{"formula": "KRb2AgCr2O8", "sg": "P-3m1", "xc": "MACE-MPA-0 (machine-learned potential)", "C11 [GPa]": 34.06, "C12 [GPa]": 29.49, "C13 [GPa]": 14.27, "C33 [GPa]": 63.58, "C44 [GPa]": 2.77, "highest Gamma-point phonon wavenumber of the calculated cell [1/cm]": 946.4}
{"formula": "InGaSeTe", "sg": "R3m", "xc": "PET-OMAD-S+D3(BJ) (machine-learned potential)", "C11 [GPa]": 63.51, "C12 [GPa]": 23.12, "C13 [GPa]": 17.66, "C33 [GPa]": 49.97, "C44 [GPa]": -26.18}